With r2SCAN+rVV10 with HSE06 band edges, we obtain for Cs on Tm's site in CsTmZnSe3 (Cmcm) (remark: further charges may be stable) a unpaired electrons outside 4f shells (charge 0) of 0.00, a unpaired electrons outside 4f shells (charge -1) of 1 and a unpaired electrons outside 4f shells (charge -2) of 0.00.
With r²SCAN, we obtain for the (0001) face of Ga3Pt2 (P-3m1) (Ga-terminated, with Pt beneath) an outer atoms move out from slab middle (Ga) of -0.06 Å.
With r2SCAN+rVV10 with HSE06 band edges, we obtain for substitutional magnesium on the praseodymium site in PrNaTe2 (Fd-3m) (in the growth that favours it most) (remark: further charges may be stable) a formation energy with Fermi level in mid gap of 0.44 eV.
Calculations on the (011) face of In6IrSr (Pmma) (In-terminated, with In and SrIn2 beneath) with r²SCAN yield a tensile surface stress averaged over directions of 1.1 N/m.